DFT results

## rhombohedral AgBiO₂ [R3̄m], +1% isotropic strain within the (0001) plane
PBE+D3(BJ) results
electron effective mass: 0.44 electron masses

## Ga2AsBi [P-4m2], -2.25% biaxial strain in the (110) plane, other dimensions held
PBE results
remark: without LO-TO splitting
highest zone-center phonon: 226 cm⁻¹

## monoclinic K₂Sn₂Se₅ [C2/c], under 4.5 GPa
HSE06@PBE results
calculated smallest direct gap: 1.593 eV

## tetragonal Ti₈N₅ [P4̄m2], (100) in-plane biaxial strain of +1.5%, no out-of-plane cell relaxation
PBEsol results
density of states within about 0.4 eV of the Fermi level: 0.563 states/eV per atom
energy relative to the unstrained cell: 7.213 meV/atom
mean in-plane stress, positive in tension: 6.833 GPa